Simulation summary

B1 silver bromide | DD-r²SCANH with spin-orbit coupling | offset of the lowest direct gap above the band gap computed with DD-r²SCANH 1.75 eV
Ru$_2$SSe$_3$ [P2$_1$] | r²SCAN+rVV10 | mass density 7.73 g/cm3 | energy above the convex hull of competing phases 22 meV atom⁻¹ | cohesive energy E$_c$ 4.67 eV atom⁻¹
GeIn$_2$Na$_2$S$_6$ [I-42d] | r²SCAN+rVV10 | formation energy per atom -0.88 eV atom⁻¹
Ba3CuO5 [I4/mcm] | r²SCAN | theoretical energy band gap 0.00 eV
lithium calcium silicate [I-42m] | DD-r²SCANH | offset of the lowest direct gap above the band gap computed with DD-r²SCANH 0.49 eV
CoRb$_2$Se$_2$ [Ibam] | r²SCAN+rVV10 | largest local moment 2.30 μ_B | magnetic polarization J 0.00 T | energy of the lowest non-ferromagnetic order relative to the ferromagnetic state -100 meV per magnetic atom
lithium ozonide [P4$_2$nm] | r²SCAN | magnetic moment 0.00 μB/atom
K2Au2TeS [P-62m] | GGA-PBE | V/N 31.9 Å3/atom